Calculated properties

crystal; system; method; remark; harmonic vibrational frequency [cm^-1]
α-quartz SiO2; carbon–copper complex (C_{Si}–Cu_{i}), charge 0, C1 symmetry, local vibrational mode: the 2nd highest of 3, mainly a stretch of O-C; RPBE at r²SCAN's lattice; its lab check passed, but had no case like this; 1358